| crystal | space group | case | theory | result |
|---|---|---|---|---|
| orthorhombic Rb<sub>2</sub>CoNi<sub>2</sub>S<sub>4</sub> | No. 69 | neutral hydrogen interstitial, cell size N<sub>atoms</sub> = 36 | AM05 | total spin magnetic moment of the cell 3 μB; max. atomic spin moment m<sub>s</sub> 0.882 μB |
| Ba5Mg | C2/m | - | MACE-MPA-0 (machine-learned potential) | Hill shear modulus 6.26 GPa; E<sub>Hill</sub> 15.68 GPa; ν (Hill average) 0.252; polycrystalline longitudinal sound velocity 2.308 km s⁻¹; polycrystalline transverse sound velocity 1.330 km s⁻¹; θ<sub>D</sub> from the mean sound velocity 115.2 K |